| formula | space group | method | surface energy γ [J/m2] |
|---|---|---|---|
| CaScRh2(3 3 1) slab | Fm-3m, cubic | PBE | 1.27 |